Simulation summary

compound & symmetry & system & theory & remark & result \\
\hline
KYPo2 & P63/mmc & - & DFT (LDA) & - & calculated smallest direct gap 1.504 eV \\
Sn2Pb2S3Se & Pmmm & - & DFT (LDA) & - & volume 24.7 Å³ per atom \\
Ga6PN3Sb2 & Cm & - & DFT-PBEsol & - & formation energy -0.02 eV per atom \\
hexagonal Co3N & - & uniaxial [0001] strain of +1.5%, laterally clamped & DFT-r2SCAN & doubtful: the result may have an error that comes from the set-up or the analysis & lowest optical phonon at the zone centre (negative if imaginary) -751.4 cm⁻¹ \\